Computed values

Q: What does rev-vdW-DF2 give for the band of the Si-O stretch of OH bonded to Si (mixed with the motion of the slab's own bonds; the lower in wavenumber of 2 such; 4 modes per cell) at the reacting site before the step O-H* + SiMe3(NEt2) → O-SiMe2(NEt2)* + CH4 on amorphous SiO₂ with a surface OH density of 4.1 nm⁻² (1.5 nm² cell) (remark: one small patch, and a learned potential made the glass)?
A: The average length of the stretching bonds is 1.635 Å.